First-principles data

When Li5O6Re (C2/m) is calculated with r2SCAN, the mean Bader basin volume (Li) is 2.8 Å³, the mean Bader basin volume (Re) is 8.4 Å³ and the mean Bader basin volume (O) is 13.3 Å³.
We ran r2SCAN on Sc2VC2 (C2/c) and found that its mean Bader basin volume (Sc) is 11.8 Å³, its mean Bader basin volume (V) is 13.4 Å³ and its mean Bader basin volume (C) is 15.4 Å³.
We ran r²SCAN shifted to the HSE06 gap on NbRu2Sb2V (Pm) and found that its refractive index at 589 nm (along b) is 7.18, its refractive index at 589 nm (at 7° from a) is 7.35 and its refractive index at 589 nm (nearly perpendicular to the ab plane) is 7.42.
When FeGa2Rh4Y (P4/mmm) is calculated with r2SCAN, the reflectance (450 nm) is 54 %, the reflectance (550 nm) is 53 %, the reflectance (633 nm) is 53 % and the reflectance (650 nm) is 53 %.
When Co2CrGa (P4/mmm) is calculated with r2SCAN, the mean Bader basin volume (Co) is 12.2 Å³, the mean Bader basin volume (Cr) is 9.9 Å³ and the mean Bader basin volume (Ga) is 11.8 Å³.
When BaAgScSe3 (Pnma) is calculated with r²SCAN+rVV10, the electron density of states mass is 1.3 m_e, the effective density of conduction states at 300 K is 3.7e+19 per cm³, the distance to the next conduction band is 0.00 eV, the hole mass is 0.61 m_e, the hole density of states mass is 0.72 m_e and the effective density of valence states at 300 K is 1.5e+19 per cm³.
We ran r2SCAN on HfRu4Ti3 (Pmmm) and found that its colour CIELAB (L*) is 81, its colour CIELAB (a*) is 0.00, its colour CIELAB (b*) is 0.00 and its colour CIELAB (C*) is 0.00.
We ran r2SCAN on PdRhSc2 (P4/mmm) and found that its interband ε2 (3 eV) is 5.5 and its interband ε2 (5 eV) is 13.